{"compound": "Q³ α-cristobalite SiO₂(101) surface (4.9 SiOH nm⁻²)", "system": "band of the Si-O stretch of O bonded to Hf and Si (mixed with the Hf-O stretch of O bonded to Hf and Si; one mode per cell) at the reacting site after the step O-Hf(NEtMe)(OH)2* + H2O → O-Hf(OH)3* + HNEtMe (earlier: Hf(NEtMe)4 binds at O-H and loses NEtMe as HNEtMe, then H2O replaces the grafted group's NEtMe with OH, releasing HNEtMe (twice)), lateral cell size 1.6 nm²", "method": "PBEsol", "remark": "not checked against measurements; the product may have lower forms; rough, from few k-points", "infrared intensity (per cell, summed over both in-plane directions) [km/mol]": 110}